Calculated properties

Crystal; Symmetry; Functional; Theoretical band gap [eV]
Ti₄Nb₄Ir; I4/mmm; PBEsol+DMFT; 0.00